Computed values

Compound, Symmetry, Method, "E_mix (ref. AlAs and GaAs, both F-43m) [meV per atom]"
CuAu-ordered AlGaAs2, P-4m2, GGA-PBE, 3.616